1. Ca2PbO4 [Pbam], (010) surface, 4.9 Å film: HSE06@PBE ionisation energy 6.08 eV
2. Mo4Se5STe2, sheet: RPBE (remark: doubtful) ionisation energy 5.03 eV
3. trigonal GaIn$_5$N$_6$ [P31m, trigonal], (10-10) face, 15.6 Å thick film: r²SCAN ionisation energy 5.34 eV
4. trigonal GaInSe$_2$ [P-3m1, trigonal], atomically thin sheet, 2-layer-thick film: PBE+D3(BJ) ionisation energy 5.48 eV